AlGe2Ni2 [P3m1]
functional: r2SCAN+rVV10
least Grüneisen parameter of a zone-centre line above 50 cm⁻¹: 1.52
highest zone-centre line's Grüneisen parameter: 2.08
highest Raman-active line's slope with pressure: 5.00 cm⁻¹ per GPa
highest zone-centre line's slope with pressure: 5.00 cm⁻¹ per GPa
highest vibration at Γ, without the longitudinal shift: 342 cm⁻¹
bulk modulus under hydrostatic pressure: 142 GPa

As4LiY3Zn [R3m]
functional: r2SCAN+rVV10
density: 5.37 g/cm³
energy above competing phases: 22 meV/atom
cohesive energy: 4.58 eV/atom
states at Fermi level: 0.04 per eV per atom